DFT results

α-cristobalite SiO2(101) with 4.9 single silanols per nm², reaction O-AlMe2* + iPrOH → O-AlMe(OiPr)* + CH4 (co-reactant's ligand exchange; following O-H* + AlMe3 → O-AlMe2* + CH4; the grafted Al is bonded to one O and one OH of the surface), 1.63 nm² cell
functional: rev-vdW-DF2//r²SCAN+rVV10
remark: r2SCAN+rVV10 missed its lab check on barriers
activation barrier (from the adsorbed state): 0.82 eV
transition-state energy (relative to the separated reactants): -0.25 eV
reverse barrier (from the adsorbed products): 1.10 eV

pristine α-Al₂O₃(0001), reaction SiCl3* → SiCl2* + Cl* (further dissociation; following Si2Cl6 → SiCl3* + SiCl3*; the grafted Si is bonded to one O of the surface; SiCl3 = trichlorosilyl), 1.37 nm² cell
functional: ωB97M-V//r²SCAN+rVV10
remark: not checked against measurements
activation barrier (from the start of the path): 0.09 eV
reverse barrier: 0.01 eV